DFT results

crystal  symmetry  expt.  method  remark  formation energy from the elements [eV atom⁻¹]
Na1 O1  No. 64  Na2O2 (P-62m): formation enthalpy -510.9 kJ/mol (298 K)  PBEsol+D3  doubtful: it includes the strain energy of another functional's geometry  -1.23